| Crystal | Space group | Case | experiment | Method | Result |
|---|---|---|---|---|---|
| GaAlSb2 | P3m1 | - | - | PBEsol | density ρ 4.880 g/cm³; average nearest-neighbor distance ⟨d_NN⟩ 2.656 Å; length of lattice vector a 4.328 Å; c-axis lattice parameter 21.41 Å; mean distance d_avg of the 4 nearest atoms from the Sb site 2.659 Å |
| As₂Cl₂MnMo | Cm | under biaxial strain of +0.8% in the (001) plane | - | rev-vdW-DF2 | length of lattice vector a 11.74 Å; lattice constant b 3.321 Å; c-axis lattice parameter 5.957 Å; density ρ 5.312 g/cm³; average nearest-neighbor distance ⟨d_NN⟩ 2.449 Å; shortest bond length from As to its first coordination sphere 2.389 Å |
| Na2H2OS | Pm | - | - | PBE | calculated minimum direct band gap 2.982 eV |
| Si2N2O | Cmc21 | +1% biaxial strain in the (100) plane | Si2N2O (Cmc21): static permittivity = 6.1 (ceramic, sintered with lithium oxide additive) | PBEsol | total (electronic + ionic) dielectric constant 6.3 |